First-principles data

Q: What does mBEEF give for La₂InGa₄Al₃ in No. 115?
A: The electronic density of states near the Fermi level (within about 0.4 eV) is 0.433 states/eV per atom.

Q: What does vdW-DF2 give for V₁₀CuAu in No. 12?
A: The electronic density of states near the Fermi level (within about 0.4 eV) is 1.226 states/eV per atom and the enthalpy of mixing ΔH_mix from the Cmmm end members V₅Au and V₅Cu is -0.621 meV per atom.

Task: estimate the r²SCAN+SOC result for a Ba-for-Sr substitution (Ba_{Sr}) in Sr₂IrAuC in No. 123 (1 in 12).
Answer: electronic density of states near the Fermi level (within about 0.4 eV) 0.341 states/eV per atom

Task: estimate the r2SCAN result for a neutral missing vanadium atom (Va_{V}) (site 2 of 2) in V₅MnSi₂ in No. 115 (32-atom cell) (remark: doubtful: the average over energy may be far from the value at the Fermi level itself, and can even change the other way).
Answer: electronic density of states near the Fermi level (within about 0.4 eV) 0.746 states/eV per atom

Task: estimate the PBEsol result for PuZn₂ in No. 227.
Answer: electronic density of states near the Fermi level (within about 0.4 eV) 1.792 states/eV per atom, spin polarization P close to the Fermi level 68.59 % and maximum site-projected spin moment 5.183 Bohr magnetons

Q: What does r²SCAN+rVV10 give for a neutral Zr-on-Pt antisite (next to 3 Se and 3 Te) in ZrPtSe2Te2 in P3m1 (36-atom cell)?
A: The electronic density of states near the Fermi level (within about 0.4 eV) is 0.329 states/eV per atom.

Q: What does BEEF-vdW give for La₈GeTe₄S₃ in No. 166?
A: The electronic density of states near the Fermi level (within about 0.4 eV) is 0.584 states/eV per atom.

Task: estimate the r2SCAN result for a C-for-N substitution (C_{N}) (site 5 of 6) in HfZr₄NbN₆ in No. 156 (1 in 18).
Answer: electronic density of states near the Fermi level (within about 0.4 eV) 0.317 states/eV per atom

Q: What does r2SCAN give for a Sb-for-Pd substitution (Sb_{Pd}) in Pd₃In₇ in No. 229 (1 in 12)?
A: The electronic density of states near the Fermi level (within about 0.4 eV) is 0.276 states/eV per atom.

Task: estimate the LDA result for LaTa₂Ir₂ in No. 139.
Answer: electronic density of states near the Fermi level (within about 0.4 eV) 0.607 states/eV per atom

Task: estimate the OFR2 result for MnRhPt₆ in No. 139.
Answer: electronic density of states near the Fermi level (within about 0.4 eV) 1.097 states/eV per atom and maximum site-projected spin moment 3.960 Bohr magnetons

Task: estimate the PBEsol result for an In-for-Sn substitution (In_{Sn}) in Ag₆SnSb in No. 123 (1 in 4).
Answer: electronic density of states near the Fermi level (within about 0.4 eV) 0.292 states/eV per atom

Task: estimate the LAK result for a neutral Nb vacancy in TaNb3C4 in Pm-3m (32-atom cell).
Answer: electronic density of states near the Fermi level (within about 0.4 eV) 0.325 states/eV per atom

Q: What does r2SCAN give for Ni3Si4 in C2/m?
A: The electronic density of states near the Fermi level (within about 0.4 eV) is 0.306 states/eV per atom.

Task: estimate the BEEF-vdW result for Pd2AuCu9 in P4/mmm.
Answer: electronic density of states near the Fermi level (within about 0.4 eV) 0.283 states/eV per atom

Q: What does r²SCAN+SOC give for a neutral Ta-on-Sn antisite defect (Ta_{Sn}) in Ti₂TaSn in No. 131 (32-atom cell)?
A: The electronic density of states near the Fermi level (within about 0.4 eV) is 1.181 states/eV per atom.

Q: What does HSE06 give for HfNi2Si2 in P4/nmm?
A: The electronic density of states near the Fermi level (within about 0.4 eV) is 0.315 states/eV per atom.

Task: estimate the r2SCAN result for Ba₃Ta₂TiO₉ in No. 164.
Answer: electronic density of states near the Fermi level (within about 0.4 eV) 0.246 states/eV per atom

Task: estimate the PBEsol result for a neutral Al-on-Ag antisite defect (Al_{Ag}) (site 1 of 4) in CoAg₄Al₃ in No. 160 (32-atom cell).
Answer: electronic density of states near the Fermi level (within about 0.4 eV) 0.435 states/eV per atom, spin polarization P close to the Fermi level -13.47 % and maximum site-projected spin moment 0.546 Bohr magnetons

Q: What does HSE06 give for a neutral Sn vacancy in Ca2La3Sn3 in P63/mcm (32-atom cell) (remark: doubtful: the average over energy may be far from the value at the Fermi level itself, and can even change the other way)?
A: The electronic density of states near the Fermi level (within about 0.4 eV) is 0.437 states/eV per atom.

Q: What does HSE06 give for a neutral missing La atom (V_{La}) (next to 1 Ge, 2 S and 3 Te) in La₆Ge₂Te₃S in No. 2 (36-atom cell)?
A: The electronic density of states near the Fermi level (within about 0.4 eV) is 0.238 states/eV per atom.

Q: What does PBEsol give for a neutral native O interstitial (Oᵢ) in Cu₂AsO₄ in No. 141 (28-atom cell)?
A: The electronic density of states near the Fermi level (within about 0.4 eV) is 0.308 states/eV per atom, the spin polarization P close to the Fermi level is -37.17 %, the total spin moment per cell is 5.873 Bohr magnetons and the maximum site-projected spin moment is 0.503 Bohr magnetons.

Task: estimate the N12 result for Ca₂Pd₂Ag in No. 12.
Answer: electronic density of states near the Fermi level (within about 0.4 eV) 0.361 states/eV per atom

Q: What does SG4 give for NbTi₅C₆ in No. 164?
A: The electronic density of states near the Fermi level (within about 0.4 eV) is 0.223 states/eV per atom.